Calculated properties

Q: What does MACE-MPA-0 (machine-learned potential) give for TiN [Pm-3m]?
A: The energy per atom referenced to the WC-type structure is 580.5 meV atom⁻¹.